DFT results

[PBEsol] orthorhombic K4ZnSb2 [C2221]: electron effective mass = 0.19 m0